- terbium silver sulfide TbAgS2 in R-3m: MACE-MPA-0 (machine-learned potential) V/N 21.8 Å3/atom
- vanadium platinum silicide VPt4Si5 in P3m1, +2.4% biaxial strain in the (0001) plane: PET-OMat-S (machine-learned potential) V/N 16.9 Å3/atom
- BaSr4Mg intermetallic in Amm2: HSE06 V/N 52.1 Å3/atom
- La4HF3Cl8 in Imm2, at 0.5 GPa: r²SCAN+D3(BJ) V/N 23.3 Å3/atom
- C4Br4S3 in P-1, -1.5% biaxial strain in the (010) plane: rVV10 V/N 22.0 Å3/atom
- NiAu2 in C2/m, at 16 GPa: HSE06 (remark: doubtful: the cell isn't fully relaxed) V/N 14.5 Å3/atom
- Ca2MgNi4Al3 intermetallic in P-4m2: r2SCAN V/N 17.2 Å3/atom
- C4H4BI3N2 in P-1: r²SCAN+D3(BJ) V/N 17.2 Å3/atom
- Ti2ZrGeO8 in I-42m: MACE-MPA-0 (machine-learned potential) V/N 10.6 Å3/atom
- Co2Zn2Ni3 in R3m: PBEsol V/N 11.2 Å3/atom
- cadmium hafnium titanium oxide Cd2HfTiO6 in R3, +1.5% uniaxial strain along [0001]: HSE06 V/N 12.6 Å3/atom
- C14H16P2S6 in P-1, at 4 GPa: PET-OMat-S+D3(BJ) (machine-learned potential) V/N 9.6 Å3/atom
- ordered Si0.5Sn0.5 in P63/mmc: LDA V/N 21.6 Å3/atom
- Ni2Cu2Al3 intermetallic in I4mm: PBEsol V/N 12.0 Å3/atom
- AsGaSe2Te in R3m, at 8 GPa: rev-vdW-DF2 V/N 21.2 Å3/atom
- HfRuRhIn in P42/mmc: r2SCAN V/N 16.5 Å3/atom
- Ag6Pd intermetallic in R-3: LDA V/N 15.8 Å3/atom
- C2N4O4Te3 in C2/c, at 1.5 GPa: HSE06+D3 V/N 16.7 Å3/atom
- thorium zirconium titanium oxide ThZrTiO6 in Cm, +0.8% uniaxial strain along [100]: r²SCAN+rVV10 V/N 13.7 Å3/atom
- Sc5RuAu4 intermetallic in P4/mmm: SCAN+rVV10 V/N 18.2 Å3/atom
- gallium bismuth sulfide GaBiS4 in Cmmm: PBEsol V/N 22.7 Å3/atom
- Ba2Li6In intermetallic in P-3m1: PBEsol V/N 27.7 Å3/atom
- Mo4Pd3Pt intermetallic in Fmm2: MACE-MPA-0 (machine-learned potential) V/N 15.2 Å3/atom
- Co5Ni4 intermetallic in I4/mmm: r2SCAN V/N 10.6 Å3/atom